Simulation summary

intermetallic MoPd₆Zn in P4/mmm, no. 123 was studied in DFT-LDA, where its electronic DOS in a window of about ±0.4 eV centered on the Fermi energy equals 0.659 states/eV per atom. A 2D sheet of tin selenide in P2₁/m, no. 11 (1 layer) was studied in r2SCAN meta-GGA (remark: doubtful: the cells may differ in a second way, such as a distortion that only some of them made, so their differences needn't come from the stated change), where its hole conductivity effective mass (directional harmonic mean) equals 0.108 m_0. Within r2SCAN meta-GGA, Cu₄NiSi₂S₇ in P1, no. 1 is found to have an electronic DOS in a window of about ±0.4 eV centered on the Fermi energy of 0.344 states/eV per atom, a near-EF spin polarization of -28.69 % and a maximum local spin moment of 1.034 μ_B. Hf3TaS2TeSe5 in Pm was studied in rVV10, where its atomic volume equals 25.1 Å^3/atom. a (010)-oriented InGa₃N₂As₂ surface in Cm, no. 8 (5.4 Å film) was studied in r2SCAN meta-GGA, where its specific surface energy equals 0.23 J m-2. Within rVV10, a 2D sheet of Sb₆SSe₃Te₅ in Cm, no. 8 (2 layers) (remark: doubtful) is found to have a CBM depth below vacuum of 4.78 eV. A Sn-on-Al substitution in intermetallic Mo₅RuAgAl in Pmm2, no. 25 (1 in 4) was studied in HSE06 hybrid DFT, where its electronic DOS in a window of about ±0.4 eV centered on the Fermi energy equals 0.465 states/eV per atom. Within DFT (PBEsol), BaCaCdPAs in Cmc2₁, no. 36 is found to have a compression modulus of 47 GPa. A neutral V vacancy (site 2 of 3) in V3WMo4 in P4/mmm (32-atom cell) was studied in DFT (PBEsol), where its electronic DOS in a window of about ±0.4 eV centered on the Fermi energy equals 0.755 states/eV per atom. A neutral F vacancy (site 2 of 3) in chromium oxide trifluoride in P4₁, no. 76 (40-atom cell) was studied in HSE06 hybrid DFT, where its average outward movement of the atoms coordinating the defect site equals -0.194 Å and its maximum host-atom displacement Δr_max equals 1.661 Å. Within DFT (PBEsol), an Ag-on-Si substitution in bismuth orthosilicate in I-43d, no. 220 (1 in 6) is found to have a net spin magnetisation per cell of 1 μ_B and a maximum local spin moment of 0.076 μ_B. a (110)-oriented intermetallic Mg₂Hf₂Ti surface in I4/mmm, no. 139 (8.5 Å film) was studied in HSE06 hybrid DFT, where its calculated band-gap energy equals 0.00 eV. a (100)-oriented Pb₅SSe₂Te₂ surface in I4mm, no. 107 (9.3 Å film) was studied in GAM, where its calculated lowest direct band-gap energy E_dir equals 0.808 eV. Within DFT (PBEsol), a neutral Mg vacancy (site 2 of 2) in magnesium zinc oxide MgZnO₂ in P-42₁m, no. 113 (32-atom cell, from the pure elements) is found to have an E_form of 8.15 eV. Within DD-RSH-CAM, an Y-on-La substitution in CsLaSTe in R3m, no. 160 (1 in 13) is found to have a calculated width of the largest electronic gap close to EF of 2.853 eV and a calculated E_LUMO − E_HOMO of 2.853 eV. The (0001) surface plane of palladium telluride Pd₃Te₂ in R32, no. 155 (7.9 Å film) was studied in HISS, where its calculated band-gap energy equals 0.00 eV.